| crystal | symmetry | method | result |
|---|---|---|---|
| Tl3U2VSe6 | C2/m | r2SCAN+rVV10 | U magnetic moment 2.38 μB; V magnetic moment 2.47 μB |
| LaY2Te3 | P-3m1 | r2SCAN+rVV10 | occupation n_5p per Te atom 4.5; mean energy of the filled tellurium 5p states measured from the Fermi level -4.46 eV |
| Tl2Ag2TiS4 | P42/mcm | r2SCAN+rVV10 | electric field gradient V_zz at Tl -2.08 ×10²¹ V/m²; EFG asymmetry parameter η at the Tl site 0.45; electric field gradient V_zz at Ag -4.62 ×10²¹ V/m²; EFG asymmetry parameter η at the Ag site 0.14; electric field gradient V_zz at Ti -1.44 ×10²¹ V/m²; EFG asymmetry parameter η at the Ti site 0.00 |
| Hf2ZnSi | P21/m | DFT (r2SCAN) | plasma frequency 4.15 eV; rms electron group velocity at E_F 4.82 ×10⁵ m/s; ρ_0 × λ 14.3 ×10⁻¹⁶ Ω m²; lowest Drude plasma frequency 2.69 eV; max. plasma freq. 5.68 eV; electrical resistivity times electron mean free path (ρ·λ) for transport along the best axis 7.39 ×10⁻¹⁶ Ω m² |
| Rb2SrUS4 | P2/m | r2SCAN+rVV10 | ΔH_f -1.91 eV atom⁻¹ |
| SrBiCr2O6 | P1 | r2SCAN+U | m_e* at 5° from [110] 2.0 m_e; m_e* at 22° from [1−10] 8.5 m_e; electron effective mass at 22° from c* 19 m_e |
| BaRh5As3 | Cmcm | DFT (r2SCAN) | plasma frequency 1.95 eV; rms electron group velocity at E_F 2.42 ×10⁵ m/s; ρ_0 × λ 33.8 ×10⁻¹⁶ Ω m²; lowest Drude plasma frequency 1.76 eV; max. plasma freq. 2.20 eV; electrical resistivity times electron mean free path (ρ·λ) for transport along the best axis 28.7 ×10⁻¹⁶ Ω m² |
| RbCmSe2 | R-3m | r2SCAN+rVV10 | shortest Cm–Se bond length 2.94 Å; minimum Rb–Se interatomic distance 3.42 Å |